[r²SCAN] HfAl2Si (space group I4/mmm): volumetric mass density = 6.66 g/cm^3, formation energy with respect to competing phases = 33 meV atom⁻¹, energy of cohesion = 4.96 eV atom⁻¹, DOS at E_F = 0.36 per eV per atom
[r²SCAN] BeAs2O6 (space group P42/mnm): volumetric mass density = 5.53 g/cm^3, formation energy with respect to competing phases = 81 meV atom⁻¹, energy of cohesion = 4.50 eV atom⁻¹
[r²SCAN] LiV3O4 (space group R-3m): volumetric mass density = 4.95 g/cm^3, formation energy with respect to competing phases = 62 meV atom⁻¹, energy of cohesion = 5.74 eV atom⁻¹, DOS at E_F = 0.26 per eV per atom
[r²SCAN] Ti3AlGeSi4 (space group I41/amd): volumetric mass density = 4.47 g/cm^3, formation energy with respect to competing phases = 13 meV atom⁻¹, energy of cohesion = 5.00 eV atom⁻¹, DOS at E_F = 0.27 per eV per atom
[r²SCAN] CaBiReO6 (space group P-421m): volumetric mass density = 6.37 g/cm^3, formation energy with respect to competing phases = 44 meV atom⁻¹, energy of cohesion = 5.24 eV atom⁻¹
[r2SCAN+rVV10] Li2Sn3O7 (space group C2): volumetric mass density = 5.84 g/cm^3, formation energy with respect to competing phases = 40 meV atom⁻¹, energy of cohesion = 4.79 eV atom⁻¹
[r2SCAN+rVV10] NaTa13Bi2 (space group P4/mmm): volumetric mass density = 14.87 g/cm^3, formation energy with respect to competing phases = 38 meV atom⁻¹, energy of cohesion = 7.18 eV atom⁻¹, DOS at E_F = 0.98 per eV per atom
[HSE] Na24AuV7Cl48 (space group C2/m): volumetric mass density = 2.08 g/cm^3, formation energy with respect to competing phases = 10 meV atom⁻¹
[r2SCAN+rVV10] Na2MoO4 (sodium molybdate) (space group Pnma): volumetric mass density = 3.28 g/cm^3, energy of cohesion = 5.03 eV atom⁻¹ [lab value: Na2MoO4 (Fd-3m): density 3.5 g/cm³]
[r2SCAN+rVV10] SrLaMnAlO6 (space group P4/nmm): volumetric mass density = 6.19 g/cm^3, formation energy with respect to competing phases = -7 meV atom⁻¹, energy of cohesion = 6.25 eV atom⁻¹
[r²SCAN] Y2AlThN4H (space group I4/mcm): volumetric mass density = 7.27 g/cm^3, formation energy with respect to competing phases = 114 meV atom⁻¹, energy of cohesion = 5.97 eV atom⁻¹
[r²SCAN] Hf2Nb3AlSi2As (space group Pnma): volumetric mass density = 8.65 g/cm^3, formation energy with respect to competing phases = 65 meV atom⁻¹, energy of cohesion = 6.05 eV atom⁻¹, DOS at E_F = 0.41 per eV per atom
[r²SCAN] ordered NbGaGe0.5Si0.5 (space group Pmma): volumetric mass density = 7.44 g/cm^3, formation energy with respect to competing phases = 14 meV atom⁻¹, energy of cohesion = 4.93 eV atom⁻¹, DOS at E_F = 0.23 per eV per atom
[r²SCAN] Co8Ir15Zn9 (space group P3m1): volumetric mass density = 15.34 g/cm^3, formation energy with respect to competing phases = 48 meV atom⁻¹, energy of cohesion = 5.02 eV atom⁻¹, DOS at E_F = 0.55 per eV per atom
[r2SCAN+U] La4Co3WO12 (space group P21/c): volumetric mass density = 7.18 g/cm^3, formation energy with respect to competing phases = 10 meV atom⁻¹
[r2SCAN+rVV10] KPb6TcS24 (space group Pm): volumetric mass density = 4.40 g/cm^3, formation energy with respect to competing phases = 168 meV atom⁻¹, energy of cohesion = 3.34 eV atom⁻¹
[r²SCAN] ZnW6O12 (space group R-3): volumetric mass density = 9.92 g/cm^3, energy of cohesion = 6.32 eV atom⁻¹
[r²SCAN] ZnAl2GeAs4 (space group P-42m): volumetric mass density = 4.49 g/cm^3, formation energy with respect to competing phases = 24 meV atom⁻¹, energy of cohesion = 3.41 eV atom⁻¹
[r²SCAN] Ca15OsO16 (space group Im-3m): volumetric mass density = 4.06 g/cm^3, formation energy with respect to competing phases = 93 meV atom⁻¹, energy of cohesion = 5.64 eV atom⁻¹
[r²SCAN] Li4SrCu3F12 (space group Im-3): volumetric mass density = 4.36 g/cm^3, formation energy with respect to competing phases = -14 meV atom⁻¹, energy of cohesion = 4.27 eV atom⁻¹
[r²SCAN] Ti7Nb3MoB12C5 (space group R3m): volumetric mass density = 5.71 g/cm^3, formation energy with respect to competing phases = 33 meV atom⁻¹, energy of cohesion = 6.98 eV atom⁻¹, DOS at E_F = 0.24 per eV per atom
[r²SCAN] Ta2Ru4SnGe (space group P-3m1): volumetric mass density = 12.18 g/cm^3, formation energy with respect to competing phases = 257 meV atom⁻¹, energy of cohesion = 6.17 eV atom⁻¹, DOS at E_F = 0.77 per eV per atom
[GGA-PBEsol] MgNb2O6 (space group C2/m): volumetric mass density = 4.58 g/cm^3, formation energy with respect to competing phases = 67 meV atom⁻¹ [lab value: MgNb2O6 (magnocolumbite, Pbcn): density 4.99 g/cm³]
[r2SCAN+rVV10] AgNbMoS4 (space group Cmcm): volumetric mass density = 5.27 g/cm^3, formation energy with respect to competing phases = 17 meV atom⁻¹, energy of cohesion = 4.99 eV atom⁻¹